DFT results

| Formula | System | Theory | Remark | O K-edge absorption onset at a cross section of 0.25 Mb [eV] | Spectral centroid E$_{c}$ of the oxygen K-edge absorption in the range 528 to 548 eV [eV] | Oxygen K-edge absorption peak energy (1st of 3 peaks) [eV] | Energy of the 2nd of 3 peaks in the O K-edge XANES [eV] | O K-edge XANES peak position (peak 3 of 3) [eV] |
|---|---|---|---|---|---|---|---|---|
| a-InGaZnO$_{4}$ at a low density of 5.24 g/cm³ | O atom (neighbours Zn at 1.93 Å (which has 4 O), Zn at 1.95 Å (4 O), In at 2.10 Å (5 O), Zn at 2.31 Å (4 O)), no defects, quench #8, broadening = 1 eV, energy calibrated to expt. ZnO peak | r²SCAN with half a core hole | such values missed their lab check; a learned potential made the glass | 531.70 | 538.58 | 534.4 | 539.6 | 542.3 |